Simulation summary

When BCl3 adsorbed on clean cubic TaN(100) (distorted) (molecularly adsorbed at 0.65 per nm²) is calculated with vdW-DF2 (remark: distant slab atoms move, so it may depend on the cell's size; the thin slab distorts; the surface is metastable, as it has a lower form; a bond of the surface opens), the shortest bond from adsorbate B to surface N is 1.48 angstrom.

We ran RPBE on BH3 on clean TiN(100) (molecularly adsorbed at 0.86 per nm²) and found that its shortest bond from adsorbate B to surface N is 1.56 angstrom.

We ran r2SCAN+rVV10 on BCl3/a-Si3N4 (4.3 NH2 nm⁻², 4.3 NH nm⁻²) (molecularly adsorbed at 0.86 per nm²) (remark: one small patch, and a learned potential made the glass; the surface is metastable, as it has a lower form) and found that its shortest bond from adsorbate B to surface N is 1.55 angstrom, its N-H(surf)···Cl hydrogen bond length (shortest, H···Cl) is 2.39 angstrom and its maximum adsorption-induced B–Cl bond length change is 0.140 angstrom.